Relaxed structures from a DFT study of a free-standing 1.84 nm thick (110) film of Co (Fm-3m); 15 atomic layers

They can include metastable forms, forms that only their symmetry keeps from distorting, and reference structures, such as a clean host or a free molecule. Many lattices were held, and may come from another functional.

A film (15 Co atoms, net moment 24.5 μB), relaxed in PBEsol:
15
Lattice="2.4482 0 0 0 3.4623 0 0 0 32.1" pbc="T T F"
Co 0 0 7.585
Co 1.224 1.731 8.648
Co 0 0 9.919
Co 1.224 1.731 11.138
Co 0 0 12.378
Co 1.224 1.731 13.596
Co 0 0 14.821
Co 1.224 1.731 16.05
Co 0 0 17.279
Co 1.224 1.731 18.504
Co 0 0 19.722
Co 1.224 1.731 20.962
Co 0 0 22.181
Co 1.224 1.731 23.452
Co 0 0 24.515
